Calculated properties

PBEsol gives Ba3SnHf2O9 [P4/mmm] (at p = 1.5 GPa) a volume of 14.1 Å³ per atom.

r²SCAN predicts that KLuS2 [R-3m] has an elastic Debye temperature of 302.5 K.